DFT results

hexagonal Ba4SrIn6 (#187) / rev-vdW-DF2 / average DOS within approximately ±0.4 eV of the Fermi level: 0.699 states/eV per atom
orthorhombic Ba2PdSn3 (#69), neutral Ba vacancy (VBa) (next to 4 Pd and 8 Sn), supercell size: 24 atoms / SCAN / average DOS within approximately ±0.4 eV of the Fermi level: 0.545 states/eV per atom
tetragonal Ag2CuSiS4 (#82), neutral Ag vacancy (VAg) (site 1 of 2), supercell size: 32 atoms / hybrid DFT (HSE06) (remark: doubtful: the average over energy may be far from the value at the Fermi level itself, and can even change the other way) / average DOS within approximately ±0.4 eV of the Fermi level: 0.537 states/eV per atom
La2AlSi (Pmc21) / HISS / average DOS within approximately ±0.4 eV of the Fermi level: 0.684 states/eV per atom
In6GaSb7 (C2/m), Zn substituting for In (site 1 of 3), 1 in 18 / hybrid DFT (HSE06) / average DOS within approximately ±0.4 eV of the Fermi level: 0.501 states/eV per atom
rhombohedral TiZrCN (#160) / TASK / average DOS within approximately ±0.4 eV of the Fermi level: 0.272 states/eV per atom
monoclinic Nb6C5 (C2/m), Na substituting for Nb (site 1 of 2), 1 in 18 / DFT (r2SCAN) / average DOS within approximately ±0.4 eV of the Fermi level: 0.290 states/eV per atom
TiW4Si10 (I4/mmm), Cr substituting for W (site 1 of 2), 25% Cr / DFT (LDA) / average DOS within approximately ±0.4 eV of the Fermi level: 0.221 states/eV per atom